Computed values

TaN (P-62m), Ti migration by the vacancy mechanism, on Ta's site, paired with a vacancy of Ta, rich limits set by the pure elements or spontaneous vacancies, ignoring other compounds
functional: RPBE on r2SCAN geometries
remark: the same calculation in r2SCAN missed its lab check; may not be converged with the cell's size; diffusion in real samples may be far faster
Q with thermal equilibrium vacancies (Ta-rich limit): 5.99 eV
Q with thermal equilibrium vacancies (N-rich limit): 4.03 eV

HfN (Fm$\bar{3}$m), Pd diffusing by the vacancy mechanism, Hf sublattice, paired with V_Hf, rich limits at the elemental references or the onset of spontaneous vacancy formation, other compounds not considered
functional: r²SCAN
remark: this method missed its lab check; diffusion in real samples may be far faster
Q with thermal equilibrium vacancies (Hf-rich limit): 3.93 eV
Q with thermal equilibrium vacancies (N-rich limit): 3.04 eV